Simulation summary

formula; case; functional; remark; surface stress along the cell's 5.04 Å edge (positive if tensile) [N/m]; surface stress perpendicular to the cell's 5.04 Å edge (positive if tensile) [N/m]; magnitude of the shear surface stress along the cell's 5.04 Å edge [N/m]
free-standing HfO₂ slab (parent phase: polar orthorhombic Pca21, orientation: (010), cation layers: 8); polar axis c, with 2 H2O taken up on each face per 26 Å² cell; r2SCAN+rVV10; not checked against measurements; -1.32; -1.65; 0.00